Simulation summary

r2SCAN predicts that CdBe15S16 [I-43m] has a mass density of 2.63 g/cm^3 and a formation energy with respect to competing phases of 27 meV per atom. PET-MAD, in a cluster expansion on structures that the potential relaxed and DFT didn't gives Cu5Zn2Sc2S8 [Pm] (pair: Cu Zn) an order–disorder temperature TOD from a cluster expansion (CE) of ML-potential energies of 2104 K, an antisite concentration at 1000 K from a cluster expansion fitted to a machine-learned potential of 9.6 % and a chemical ordering energy from a cluster expansion fitted to a machine-learning potential of 58 meV per atom.